compound & system & functional & remark & result \\
\hline
the aqueous cleavage of the Si-O bond of Si(OSiH3)2F-OSiH3 (a cluster model of SiO2) by HF with acetic acid & 3 further explicit waters, etchant at 1 mol/L, its parts already together, associative path & LC-ωPBE-D3(BJ)/SMD//B3LYP-D4 & this method missed its lab check; the change with temperature is unreliable & log10 of the Eyring rate constant per bond (s⁻¹) at 80 °C and 1 M preassociated etchant 4.0 \\
H$_2$F$_3$⁻-mediated Si–O bond scission in the SiO$_2$ model cluster Si(OSiH$_3$)(OH)$_2$-OSiH$_3$ in water & 3 additional explicit H₂O, etchant at 1 mol L⁻¹, associative reaction path & PBE0-D3(BJ)/SMD//B3LYP-D4 & this method missed its lab check; the change with temperature is unreliable & log10 of the reaction rate per bond in 1/s from the Eyring equation at 80 °C with 1 M etchant 2.5 \\